Simulation summary

Calculations on HfZr2Fe6Al3 (Immm) with PBEsol yield an energy of mixing from HfFe2Al and ZrFe2Al in the Fm-3m structure of 0.132 meV/atom, a Poisson's ratio (Hill average) of 0.270, a longitudinal speed of sound in a polycrystal of 6.219 km/s, a transverse speed of sound in a polycrystal of 3.493 km/s and an elastic Debye temperature of 488.5 K.